Crystal	Symmetry	Case	Theory	Calculated Eg [eV]
Ba6Se3TeS2	C2/m	-3% biaxial strain in (001), no Poisson relaxation	B3LYP	2.9
YHSe2	Pmn21	-	HSE06+D3	2.6
Sc2InN3	C2/m	-	hybrid DFT (HSE06)	1.9
Ba2AlTe4	P21/m	-	DFT-PBEsol	0.0
CoCu8	I4/mmm	-	vdW-DF-cx	0.0
Tl3Ca3Se2SCl3	Cm	-	r²SCAN+rVV10	2.8
Pt4MoCr	P4/mmm	-	hybrid DFT (HSE06)	0.0
BiY3O7	Cmcm	-	evGW@r²SCAN	3.6
Ti3Se5S	P31m	-	r²SCAN+D3(BJ)	0.0
RuZrLiP	F-43m	-	DFT (r2SCAN)	1.4
GaYCO	R-3m	constrained to the ScGaCO lattice	hybrid DFT (HSE06)	1.3
MgCaGe	P63mc	-	DFT-PBEsol	0.0
Y6C3Se2S	C2/m	+1.5% biaxial strain in (001), no Poisson relaxation	hybrid DFT (HSE06)	0.5
CdZn2Se3	Imm2	-	hybrid DFT (HSE06)	2.0
LiCsGeF6	P312	-1.5% (0001) biaxial strain	HISS	9.7
TeP2O6F2	P-3	+1% (0001) biaxial strain	r²SCANh	4.9